α-cristobalite SiO$_{2}$(101) with a single-silanol density of 4.9 nm⁻², band of the O-H stretch of OH bonded to Sn (one mode per cell) at the reacting site after the step Sn-O-H* + HfCl4 → Sn-O-HfCl3* + HCl (earlier: SnCl4 binds at O-H and loses Cl as HCl, then H2O replaces the grafted group's Cl with OH, releasing HCl (three times)), 1.6 nm² supercell | PBEsol (remark: not checked against measurements; the product may have lower forms; rough, from few k-points) | in-plane IR intensity per cell (x + y): 110 km/mol